Computed values

Calculations on Cs3BAs2 [C2/c] with r2SCAN+SOC yield a Seebeck coefficient at zero doping and 900 K with 1/τ(E) ∝ DOS(E) of -1100 μV K⁻¹.
With r2SCAN, we obtain for IrHfBa2O6 [Fm-3m] a D(E_F) with spin-orbit interaction of 0.21 per eV per atom.
Calculations on I-42d AgAlSe2 (101) on I4/mmm Bi2O2Se (112) with r2SCAN+rVV10 with HSE06 band edges yield a CBM of AgAlSe2 relative to Bi2O2Se of 1.48 eV.
With r2SCAN, we obtain for Al2Au4MgY [R-3m] a V_zz(Y) of -0.18 ×10²¹ V/m².
Calculations on substitutional Co on the Ta site (Co_Ta) in monoclinic TaLaO4 [P21/c] with HSE06 (remark: further charges may be stable) yield a (+4/+3) defect level above the top of the valence band of 0.62 eV and a (+4/+3) defect level below the bottom of the conduction band of 4.41 eV.
Calculations on InAg4F8 [R-3m] with HSE06 yield a calculated E_gap of 0.11 eV.
Calculations on the 193Ir Mössbauer spectrum of IrRhCa2O6 [C2/m] with r2SCAN yield a quadrupole splitting ΔE_Q of Ir of -0.51 mm/s, a V_zz(Ir) of -3.04 ×10²¹ V/m² and a quadrupole asymmetry parameter for iridium of 0.69.
Calculations on S on the O site (S_O) in La3ONS2 [C2/m] (growth conditions giving the lowest defect formation energy) with r2SCAN with HSE06 band edges yield an E_form (E_F at midgap) of 1.18 eV.
Calculations on FeRuIr [Imm2] with r2SCAN yield a quadrupole asymmetry parameter for iron of 0.60 and a quadrupole asymmetry parameter for ruthenium of 0.30.
With r2SCAN, we obtain for Ti2NbPt [Ama2] a universal elastic anisotropy (A_U) of 0.21.
With r2SCAN, we obtain for PtFe2 [P63/mmc] a V_zz(Pt) of 1.25 ×10²¹ V/m² and a quadrupole asymmetry parameter for platinum of 0.00.
Calculations on Mn2CaSi2C [P4/mmm] with r2SCAN+SOC yield an orbital magnetic moment of manganese with spins along c of 0.020 μB, an orbital magnetic moment of silicon with spins along c of -0.002 μB, an orbital magnetic moment of carbon with spins along c of -0.004 μB, a Mn orbital moment for magnetization along the a axis of 0.010 μB and a Si orbital moment for magnetization along the a axis of -0.001 μB.
With r2SCAN, we obtain for BiKP2S6 [P21] a polaron mass for holes of 4.6 m_e.
With r2SCAN with HSE06 band edges, we obtain for Y on Ba's site in BaLa2ZnO5 [I4/mcm] (in the growth that favours it most) (remark: further charges may be stable) an E_form (E_F at midgap) of 1.56 eV.
Calculations on Cd2HgTe3 [Cc] with r2SCAN+rVV10 yield a V_zz(Hg) of 0.37 ×10²¹ V/m², a quadrupole asymmetry parameter for mercury of 0.11, a magnitude of the Hg quadrupole coupling constant of 3.47 MHz and a position of the highest-frequency peak in the mercury NQR spectrum of 1.74 MHz.
With r2SCAN+rVV10, we obtain for a vertical HfSe3/PtO2 heterostructure of monolayers an interface dipole energy of -0.226 eV.
Calculations on the 197Au Mössbauer spectrum of AuKH [C2/m] with r2SCAN yield a quadrupole splitting ΔE_Q of Au of -9.62 mm/s, a V_zz(Au) of -90.7 ×10²¹ V/m² and a quadrupole asymmetry parameter for gold of 0.04.
With r2SCAN+U, we obtain for CuCrF6 [R-3] (at 300 K) a lattice thermal conductivity of 14 W m⁻¹ K⁻¹, a monoisotopic lattice thermal conductivity of 14 W m⁻¹ K⁻¹, a κ_lat (grain size 100 nm) of 9.7 W m⁻¹ K⁻¹, a thermal diffusivity α (lattice only) of 4.4 mm²/s, an isochoric volumetric heat capacity of 3.05 MJ/(m³ K) and a heat-capacity-weighted anharmonic linewidth (% of frequency) of 1.8.
Calculations on Al8IrRh2 [Cm] with r2SCAN yield a V_zz(Ir) of -15.9 ×10²¹ V/m², a quadrupole asymmetry parameter for iridium of 0.95, a magnitude of the Ir quadrupole coupling constant of 314 MHz and a position of the highest-frequency peak in the iridium NQR spectrum of 179 MHz.
Calculations on Cs2IrAgH6 [P-3m1] with r2SCAN yield a magnitude of the Ir quadrupole coupling constant of 173 MHz and a position of the highest-frequency peak in the iridium NQR spectrum of 86.7 MHz.
With r2SCAN, we obtain for Th2OsPt3Si4 [P-4m2] a magnitude of the Os quadrupole coupling constant of 643 MHz and a position of the highest-frequency peak in the osmium NQR spectrum of 321 MHz.
Calculations on Cs3Cu2I5 [Pnma] (on the r2SCAN+rVV10 structure) with G0W0 and the Bethe-Salpeter equation, for the lowest exciton, which may be dark or indirect yield a calculated optical band gap energy of 3.90 eV. As measured, it has a band gap of 3.8 eV (single crystal).
Calculations on CeK3F8 [Pm-3m] with r2SCAN yield a yellowness (b*) of 1.
With r2SCAN, we obtain for Al2GaPtBa2 [P4mm] a V_zz(Pt) of 10.5 ×10²¹ V/m² and a quadrupole asymmetry parameter for platinum of 0.00.